Calculated properties

When monoclinic CaLa2IrO6 [P2_1/m] is calculated with r²SCAN (remark: the magnetic order is undecided), the largest local moment is 0.45 μB, the spontaneous magnetization is 0.08 T, the magnitude of the spin polarization at the Fermi level is 98 % and the min(E_non-FM) − EFM is 1 meV per magnetic atom. We ran r²SCAN on tetragonal Mn3Cu2 [I4/mmm] and found that its largest local moment is 3.84 μB, its spontaneous magnetization is 0.00 T, its magnitude of the spin polarization at the Fermi level is 0.00 % and its min(E_non-FM) − EFM is -210 meV per magnetic atom. When monoclinic Y2ZnRuO6 [P2_1/c] is calculated with HSE, the largest local moment is 1.16 μB, the spontaneous magnetization is 0.00 T and the min(E_non-FM) − EFM is -3 meV per magnetic atom. We ran r2SCAN+U on monoclinic SrFeSi2O6 [C2/c] and found that its largest local moment is 3.51 μB, its spontaneous magnetization is 0.00 T and its min(E_non-FM) − EFM is -2 meV per magnetic atom. We ran r²SCAN on orthorhombic ZrFe2Cu [Cmcm] and found that its largest local moment is 2.63 μB, its spontaneous magnetization is 0.85 T, its magnitude of the spin polarization at the Fermi level is 37 % and its min(E_non-FM) − EFM is 20 meV per magnetic atom. When tetragonal LuYMn4 [I-4m2] is calculated with GGA-PBEsol, the largest local moment is 1.81 μB, the spontaneous magnetization is 0.00 T, the magnitude of the spin polarization at the Fermi level is 0.00 % and the min(E_non-FM) − EFM is -39 meV per magnetic atom. When triclinic Ti2GeWN6 [P-1] is calculated with r²SCAN (remark: the magnetic order is undecided), the largest local moment is 0.44 μB, the spontaneous magnetization is 0.02 T, the magnitude of the spin polarization at the Fermi level is 9 % and the min(E_non-FM) − EFM is 3 meV per magnetic atom. When tetragonal CrHf2N2 [I4/mmm] is calculated with r²SCAN, the largest local moment is 1.94 μB, the spontaneous magnetization is 0.44 T, the magnitude of the spin polarization at the Fermi level is 74 % and the min(E_non-FM) − EFM is 33.8 meV per magnetic atom.